DFT results

When the band of the bend of OH bonded to Si (one mode per cell) at the reacting site after the step O-H* + O-Si(nPr)Cl2* → (O)2Si(nPr)Cl* + HCl (earlier: Si(nPr)Cl3 binds at O-H and loses Cl as HCl) on amorphous SiO2 with 4.1 OH per nm² (1.5 nm² cell) is calculated with r2SCAN+rVV10 (remark: such values missed their lab check in r2SCAN+rVV10; one small patch, and a learned potential made the glass; the product may have lower forms), the harmonic frequency is 883 cm^-1.